Simulation summary

- orthorhombic CdO$_{2}$Pd (Pmna): r²SCAN volume 14.0 Å3/atom